HSE run on bixbyite In2O3 (Ia-3), Hf on In's site next to Zn on In's site, charge +1, spin 1/2, on the In site with 6 O at a mean 2.19 Å and the In site with 6 O at a mean 2.19 Å, about C1 symmetry, nucleus: In with 6 O at 2.12 to 2.34 Å, 4.77 Å from the atom with the most spin (remark: a lower, rearranged state exists; the isotropic part lacks core polarization) finished: ¹¹⁵In HFC tensor principal value closest to zero = -140 MHz, indium-115 hyperfine tensor eigenvalue with the second-largest absolute value = -148 MHz, largest-magnitude principal component of the indium-115 hyperfine interaction = -148 MHz
RPBE ΔSCF on r²SCAN+rVV10 geometries run on W(110), with half a layer of O in threefold hollows (2×1), surface W atom (bonded to H, O and 10 W, and to S of the adsorbate; 1.1 Å below the adsorbate-free surface's top heavy atom) beside reacted EtSH (split into C2H5S (on W) and H (on W)), coverage 0.88 per nm² (remark: its lab check passed, but had no case like this; other products may be lower) finished: E_B(W 4f7/2) (E_F = 0, calibrated to one experimental line) = 31.67 eV, ΔBE(W 4f7/2) vs. the substrate peak = 0.28 eV
HSE06-D3(BJ)//r²SCAN+rVV10 run on Cl-terminated α-cristobalite SiO2(101) (4.9 Cl nm⁻²), etch step (*O)3SiCl + HF(g) + HF(g) → (*O)2SiClF + *OH + HF(g) (HF breaking the Si-O back bond, with a second HF as the proton's relay), lateral cell size: 1.63 nm² finished: calculated thin-slab energy gap before the reaction step, taking surface states into account = 7.76 eV, position of the slab's highest filled level prior to reaction, with the vacuum level set to zero = -9.27 eV, E_LUMO (slab, before reaction, vs. vacuum) = -1.51 eV, calculated gap between the highest occupied and lowest unoccupied levels of the thin slab, surface states included, after the step and loss of any gaseous product = 7.62 eV, highest occupied eigenvalue of the reacted slab, referenced to the vacuum level, with no gas-phase products present = -9.08 eV, E_LUMO of the reacted slab (E_vac = 0, any gas product removed) = -1.45 eV
r²SCAN run on 4H-SiC, Mg–B defect pair (Mg_Si–B_Si), energetically preferred configuration in each charge state (remark: the spin is unsure; not checked against measurements) finished: acceptor ionization energy (0/−) = 0.38 eV, dε(0/-1)/dP, referenced to the VBM = 1 meV/GPa, d[E_C − ε(0/-1)]/dP = 1 meV/GPa
r²SCAN ΔSCF on r²SCAN+rVV10 geometries run on clean Ir(111), N atom (in C8H20N2Si; bonded to H, C and Si) of reacted SiH2(NHtBu)2 (split into C8H20N2Si (on Ir) and 2 × H (on Ir)), surface coverage 0.63 nm⁻² (remark: not checked against measurements; other products may be lower) finished: core-level N 1s binding-energy shift (relative to N bonded to H, C and Si in gaseous SiH2(NHtBu)2, after adding the adsorbate-free surface's work function) = -0.31 eV, initial-state part of the N 1s shift (relative to N bonded to H, C and Si in gaseous SiH2(NHtBu)2, after adding the adsorbate-free surface's work function) = 1.81 eV, final-state (screening) part of the N 1s shift (relative to N bonded to H, C and Si in gaseous SiH2(NHtBu)2, after adding the adsorbate-free surface's work function) = -2.12 eV
ωB97M-V/C-PCM//B3LYP-D4 run on wet-chemical Si-H bond oxidation by aqueous H2SO5 in a Si(SiH3)F2-H cluster representing silicon, 3 extra waters included explicitly, relative to the preassociated etchant at 1 M, multistep oxidation path (remark: this method missed its lab check) finished: free energy of the pre-reaction complex with respect to the isolated reactants at 25 °C = 22.5 kJ/mol, free energy ΔG of the reaction intermediate referenced to infinitely separated reactants (adduct, 25 °C) = 74.3 kJ/mol, ΔG‡ of TS2 for H transfer with O–H formation, Si–H cleavage and O–O cleavage at 25 °C, measured from the separated reactants = 112.2 kJ/mol, G_rel of the product complex (25 °C, reference: infinitely separated reactants) = -437.7 kJ/mol
DLPNO-CCSD(T)/CBS//B3LYP-D4 plus ωB97M-V/SMD solvation run on Si-Si bond cleavage in Si(SiH3)F2-SiH3 (a cluster model of silicon) by F⁻ in aqueous solution, no explicit water beyond the model, etchant concentration 1 mol·L⁻¹, associative mechanism (remark: this method missed its lab check; with so few waters the separated reactants lie too high, so the etchant seems too reactive) finished: free energy of the pre-reaction complex with respect to the isolated reactants at 25 °C = 16.5 kJ/mol, free energy ΔG of the reaction intermediate referenced to infinitely separated reactants (adduct, 25 °C) = -89.5 kJ/mol, G_rel of the product complex (25 °C, reference: infinitely separated reactants) = -29.9 kJ/mol
LAK on r²SCAN geometries run on amorphous In-Ga-Zn oxide (In:Ga:Zn = 1:3:6), O atom (bonded to 1 Ga and 2 Zn; 3.39 Å from the defect) at interstitial H (charge -1; as a hydroxyl; nearest metals Zn at 2.4 Å, Ga at 2.4 Å, Ga at 2.6 Å, Ga at 2.8 Å and Zn at 3.1 Å) (remark: such values missed their lab check; a learned potential made the glass; metals trap two of the electrons, and in HSE06 such forms are almost never as stable as charge +1) finished: NQCC C_Q for ¹⁷O = 3.58 MHz
r²SCAN with HSE06 band edges run on rutile GeO2 (P42/mnm), Sc on Ge's site, in the growth that favours it most, with chemical potentials relative to the elements of -8.15 eV for Sc and -3.25 eV for Ge (remark: not checked against measurements) finished: formation energy in the -1 charge state with the Fermi level at the valence band maximum = 3.35 eV, formation energy (E_F = E_g/2) = 1.48 eV
r²SCAN+rVV10 run on sphalerite-type ZnS(110) with one H2S per topmost Zn, of which one third are split into SH and H, etch step *Zn + *SH + HCl(g) → *Zn-Cl + H2S(g) (HCl turning SH into H2S), in-plane supercell area: 1.22 nm2 (remark: not checked against measurements; includes a rearrangement after desorption; the product is barely a minimum; the reference surface relaxed to a lower form) finished: reaction energy of the product desorption step = -0.43 eV
PBEsol ΔSCF on r²SCAN+rVV10 geometries run on clean (010) surface of β-Ga2O3, Mo atom (bonded to 6 C, and to Ga of the surface) of intact adsorbed Mo(CO)6, surface coverage 0.73 nm⁻² (remark: not checked against measurements; the surface is metastable, as it has a lower form; less sure for a transition metal in a compound) finished: Mo 3d5/2 chemical shift relative to Mo bonded to 6 C in gas-phase hexacarbonylmolybdenum(0) = -0.02 eV
r²SCAN run on In-Zn-O in the amorphous phase (In:Zn at. ratio 2:1), H atom (neighbours Zn at 1.66 Å (which has 3 O), In at 1.85 Å (5 O); nearest O at 2.36 and 2.42 Å) at an O vacancy with one H 4.4 Å away (charge -1; as H on metal; the missing O was bonded to 2 In and 2 Zn; the metals nearest to the vacant site are In at 1.8 Å, In at 2.0 Å, Zn at 2.2 Å, Zn at 3.2 Å and In at 3.5 Å) (remark: such values missed their lab check, which had only other elements; a learned potential made the glass; the structure isn't a minimum in HSE06; it may ionize in a larger cell; metals trap two of the electrons, and in HSE06 such forms are almost never as stable as charge +1) finished: ²H quadrupolar coupling constant (C_Q) = 0.051 MHz, asymmetry parameter η of the electric field gradient tensor = 0.89